Calculated properties

## Cu5Ge in R32
DFT-LDA results
density of electronic states g(E) within roughly 0.2 eV on either side of the Fermi level: 0.272 states/eV per atom

## Er<sub>2</sub>SbSe in R-3m
WC results
density of electronic states g(E) within roughly 0.2 eV on either side of the Fermi level: 8.872 states/eV per atom
average v<sub>F</sub>: 0.194 10⁵ m/s
spin polarization near the Fermi level: -98.55 %
highest spin magnetic moment among all atomic sites: 2.448 Bohr magnetons

## TaNb<sub>5</sub>C<sub>3</sub> in R3
r²SCAN results
density of electronic states g(E) within roughly 0.2 eV on either side of the Fermi level: 0.279 states/eV per atom

## TiTaAl2 in Pmmm
r²SCAN results
density of electronic states g(E) within roughly 0.2 eV on either side of the Fermi level: 0.557 states/eV per atom
average v<sub>F</sub>: 4.682 10⁵ m/s